Simulation summary

Task: estimate the r2SCAN result for Mg₂Rh₃Sb₂ (space group R3m, #160).
Answer: resistivity–mean free path product along the worst axis 52.5 ×10⁻¹⁶ Ω m²